Calculated properties

Compound & Symmetry & Case & Method & Remark & Result \\
\hline
Mg6GeO8 & Fm-3m & at 12 GPa & DFT (r2SCAN) & - & average volume per atom 9 Å³/atom \\
CsRbLi2S2 & P4mm & - & hybrid DFT (HSE06) & - & calculated band gap E$_g$ 3.7 eV \\
BiSb$_3$S$_4$Te$_2$ & Pm & - & rVV10 & doubtful: the cell and its end members may not have kept one structure & E$_{mix}$ (ref. Bi$_2$S$_2$Te and Sb$_2$S$_2$Te, both R-3m) -5.649 meV/atom \\
BeNaN & P6$_3$/mmc & - & AK13 & doubtful & hole effective mass (harmonic mean over directions) 0.873 mₑ \\
delafossite CuLaO$_2$ & - & +2.4% biaxial strain in the (0001) plane, other dimensions held & hybrid DFT (HSE06) & - & calculated band gap E$_g$ 3.8 eV \\
HgSn$_2$MgTe$_4$ & P2/m & - & DFT (PBEsol) & - & average volume per atom 29 Å³/atom \\
In$_2$Na$_2$TeSe$_3$ & C2 & - & MACE-MPA-0 (machine-learned potential) & - & Hill-averaged shear modulus G$_H$ 7.12 GPa; Hill-averaged Young's modulus 19.46 GPa; Poisson's ratio from the Hill-averaged bulk and shear moduli 0.367; polycrystalline longitudinal elastic wave velocity v$_l$ 2.900 km/s; polycrystalline transverse sound velocity 1.328 km/s; Debye temperature from elastic constants 139.0 K \\
InCuAg$_2$ & I4/mmm & - & DFT (r2SCAN) & doubtful & mean carrier speed at the Fermi energy 12.18 10⁵ m/s \\